Computed values

| compound | space group | case | theory | remark | result |
|---|---|---|---|---|---|
| Al2O3 | - | N migration by the interstitial mechanism, corundum, charge +3 | DFT-r2SCAN | r2SCAN's barrier changed by +0.36 eV from the smaller supercell to the larger, so it may not be converged in the cell's size; this method missed its lab check | migration energy for three-dimensional diffusion 3.13 eV |
| InAl2Sb3 (indium aluminum antimonide) | Cc | Si-for-Al substitution, site 4a: 0.0 0.42 1.0 | DFT-HSE06 | further charges may be stable | charge-state transition level (+/−) referenced to the VBM 1.48 eV; charge-state transition level (+/−) under the CBM 0.13 eV |
| chalcopyrite-ordered Ga2SbAs | - | As monovacancy, in the growth environment that most promotes this defect | r2SCAN+rVV10 with HSE06 band edges | - | formation energy with the Fermi level at midgap 2.05 eV |
| 4H-SiC | P63mc | Mg on Si's site next to interstitial F | DFT-HSE06 | - | pairing energy (positive = bound) for (Mg_{Si}–F_{i})^+ formed from Mg_{Si}^0 + F_{i}^+ 2.00 eV; pairing energy (positive = bound) for (Mg_{Si}–F_{i})^0 formed from Mg_{Si}^- + F_{i}^+ 2.23 eV; pairing energy (positive = bound) for (Mg_{Si}–F_{i})^- formed from Mg_{Si}^2- + F_{i}^+ 2.29 eV; pairing energy (positive = bound) for (Mg_{Si}–F_{i})^3- formed from Mg_{Si}^2- + F_{i}^- -0.45 eV |
| intermetallic MnAl4 | Cm | (021) slab, top layer Al, then Al and Al | DFT-r2SCAN | - | vacuum work function 4.12 eV |
| Bi2NdO4Br | P4/mmm | Mn-for-Nd substitution | DFT-HSE06 | further charges may be stable; 4f levels left out | charge-state transition level (3+/2+) referenced to the VBM 0.05 eV; charge-state transition level (3+/2+) under the CBM 2.08 eV; charge-state transition level (2+/0) referenced to the VBM 0.11 eV; charge-state transition level (2+/0) under the CBM 2.03 eV |
| Ga4As3P | P-43m | O-for-P substitution, in the growth environment that most promotes this defect | r2SCAN with HSE06 band edges | - | ΔE_f(q = +1) with the Fermi energy at the VBM 1.49 eV; ΔE_f(q = 0) with the Fermi energy at the VBM 2.71 eV; ΔE_f(q = -1) with the Fermi energy at the VBM 3.52 eV; ΔE_f(q = -2) with the Fermi energy at the VBM 5.63 eV |
| Cu(O2)F3 | P2/m | (001) surface, ending in F over CuF, from the bulk band edges | r2SCAN+rVV10 | - | EA 8.35 eV |